When a neutral Mo-on-As antisite (site 1 of 2) in Rb2Mo3As3 (P-6m2) (32-atom cell, from the pure elements) is calculated with r2SCAN+rVV10 (remark: doubtful: it includes the strain energy of another functional's geometry), the formation energy is 4.3 eV. When a neutral Ba-on-La antisite in Ba3LaAg4 (#123) (32-atom cell, μi = μi(pure element)) is calculated with PET-OMAD-S (machine-learned potential), the formation energy is 0.6 eV. When a neutral N vacancy in KCdN3O6 (R3) (33-atom cell, from the pure elements) is calculated with r2SCAN+D3(BJ), the formation energy is 1.4 eV. We ran DFT (PBEsol) on a neutral H interstitial in Ba3Mg2Al7 (C2/m) (36-atom cell, from the pure elements) and found that its formation energy is 0.0 eV.